{"compound": "GaAlCuCo2Ti", "space_group": "Amm2, orthorhombic", "method": "mBEEF", "remark": "doubtful: it includes the strain energy of another functional's geometry", "ΔE relative to the Pmm2 ordered structure (50% unlike pairs) [meV per atom]": 4.678}